Crystal; Symmetry; Functional; Remark; Density of states within about 0.2 eV of the Fermi level [states/eV per atom]; Spin polarisation near the Fermi level [%]; Largest spin moment on one atom [μB]
Mn6SiGeC2; I-42m; PBEsol; doubtful; 0.542; 10.13; 1.510